Simulation summary

compound & space group & system & method & remark & result & lab value \\
\hline
cubic Hf3N4 & I-43d & - & r2SCAN meta-GGA & - & mass density 13.02 g/cm3; energy relative to competing phases 87 meV per atom; E_coh 7.25 eV per atom & density 13.06 g/cm³ (cubic (c-Hf3N4)) \\
Bi2Pb3Au12Ca & #156 & - & r2SCAN meta-GGA & - & net spin moment 0.00 μB/atom & - \\
Sn2O3 & #84 & - & r2SCAN meta-GGA & - & calculated smallest direct band-gap energy E_g,dir 1.63 eV & - \\
AlIr2B2 & #139 & (1 0 5) surface & DFT (PBE) & - & work function 5.15 eV & - \\
Ca2ScNbO6 & R3 & - & r2SCAN meta-GGA & - & net spin moment 0.00 μB/atom & - \\
CsCu2AuS2 & C2/m & interstitial H & the study of a defect (r2SCAN+rVV10, against HSE06's band edges) & - & defect formation enthalpy at mid-gap E_F under the growth conditions most favourable to the defect 1.63 eV; ΔE_form(H_i, q = +1) at the VBM 1.23 eV & - \\
ScBaGe & #139 & - & DFT (PBE) & - & mass density 4.59 g/cm3; energy relative to competing phases 88 meV per atom; E_coh 3.81 eV per atom; density of states at the Fermi energy 0.41 per eV per atom & - \\
Ca2Hf5Be12 & R-3m & no spin & r2SCAN meta-GGA & - & mass density 6.16 g/cm3; E_coh 4.42 eV per atom; density of states at the Fermi energy 0.494 per eV per atom & - \\
YNaTe2 & #166 & interstitial H atom & r2SCAN, against HSE06's band edges & - & donor transition level below the conduction band minimum 1.09 eV; acceptor ionisation energy (E_A − E_V) 0.81 eV; distance of the deepest charge transition level from the closer band edge 0.81 eV & - \\
Al2SrH2 & #164 & - & r2SCAN+rVV10 & - & formation energy -0.38 eV per atom & - \\
GaAs with 1×10¹³ cm⁻³ Ge at +0.6% strain & - & - & VASP (r2SCAN) & the next with an even envelope & ΔE to the next level 19.1 meV & - \\
SiGe/Ge at −0.6% strain & - & - & VASP (LAK) & positive if it keeps its carrier in the second material & offset between the valence band maxima 0.309 eV; conduction band edge discontinuity at the interface -0.247 eV & - \\
ZnCu2SiS4 & #62 & - & HSE06 hybrid DFT & - & calculated smallest direct band-gap energy E_g,dir 2.58 eV & ZnCu2SiS4 (wurtz-stannite, Pmn21): smallest direct gap 3.39 eV (single crystal, E perpendicular to c, extrapolated to 0 K, piezoreflectance) \\
gamma-GaSe & - & - & r2SCAN+D4 & - & barrier height for layer gliding 1.07 meV/Å² & - \\
ZrMgLi2O4 & #13 & - & r2SCAN+rVV10 & - & formation energy -2.96 eV per atom & - \\
Cs2Li2GeO4 & P-1 & - & PET-MAD corrected by r2SCAN, by classical dynamics & an upper limit & base-10 logarithm of the lithium tracer diffusivity D* (or its upper bound) at 600 K and 2% vacancies on the Li sublattice, by MD using a DFT-corrected machine-learning potential -7.47 cm²/s; logarithm of the lithium ion conductivity (or its upper limit) at 600 K with 2% vacancies on the lithium sublattice -2.89 log₁₀ of S/cm & - \\
LaIrP & I41md & - & r2SCAN meta-GGA & - & formation energy -1.32 eV per atom & - \\
AlBe71 & #189 & - & r2SCAN meta-GGA & - & net spin moment 0.00 μB/atom & - \\
AlAs & - & (1 1 0) surface & band alignment in G0W0 (on r2SCAN's bands) & - & E_vac − E_VBM at the G0W0 level 6.41 eV; electron affinity χ of the lowest-energy surface from G_0W_0 3.90 eV & AlAs (F-43m): ionisation energy 6 eV; AlAs (zincblende, F-43m): electron affinity 3.5 eV (298 K) \\
CaLiF3 & #161 & - & r2SCAN meta-GGA & - & calculated bandgap 8.24 eV & - \\
Ag2BaGeS4 & #121 & - & r2SCAN+rVV10 & - & mass density 4.95 g/cm3; energy relative to competing phases -31 meV per atom; E_coh 4.05 eV per atom & density 4.898 g/cm³ (tetragonal, calculated from X-ray cell) \\
AgS & #225 & (1 1 1) surface & r2SCAN meta-GGA & perhaps lowered by a distortion & surface energy 0.49 J/m² & - \\
Sb in Ag at 192 °C and +1 GPa & - & - & VASP (PBE) & positive pressure is hydrostatic tension & vacancy-impurity binding energy E_B 0.241 eV; exchange barrier E_ex 0.446 eV; lattice relaxation volume of the solute 7.69 Å3; log10 impurity diffusivity [cm^2/s] -14.31 & - \\
NV⁻ center in diamond with Si at the back site (0.5% ¹³C, 10% ²⁹Si) & - & - & r2SCAN hyperfine tensors in a cluster-correlation expansion & - & effective transverse relaxation time T_2* 3.50 µs; T_2 (Hahn echo) 1.92 ms & - \\